| crystal | case | theory | remark | result |
|---|---|---|---|---|
| amorphous SiO2 with 2.1 OSiMe3 and 2.1 OH per nm² | recoil ejection of H from the surface, kick along the outward normal to the H atom, which has 1 H-C bond to the surface and is outermost, 1.45 nm² cell at 0 K, one trajectory after a recoil of 4.964 eV | r2SCAN molecular dynamics | a learned potential made the glass | magnetization integrated over the atomic spheres of the H at 1.86 fs 0.00 Bohr magnetons; magnetization integrated over the atomic spheres of the H at 4.44 fs 0.00 Bohr magnetons; magnetization integrated over the atomic spheres of the H at 8.74 fs 0.32 Bohr magnetons; magnetization integrated over the atomic spheres of the H at 20 fs 0.37 Bohr magnetons; magnetization integrated over the atomic spheres of the H at 42.08 fs 0.38 Bohr magnetons |
| H-terminated Si(111) (one H per surface Si) after addition of 2.6 HF per nm² | recoil ejection of H from the surface, kick along the outward normal to the H atom, which has 1 H-Si bond to the surface and lies 1.44 Å below the highest atom, 1.15 nm² cell at 0 K, one trajectory after a recoil of 3.88 eV | r2SCAN molecular dynamics | - | magnetization integrated over the atomic spheres of the H at 2.07 fs 0.00 Bohr magnetons; magnetization integrated over the atomic spheres of the H at 4.73 fs 0.00 Bohr magnetons; magnetization integrated over the atomic spheres of the H at 8.63 fs 0.32 Bohr magnetons; magnetization integrated over the atomic spheres of the H at 14.07 fs 0.36 Bohr magnetons |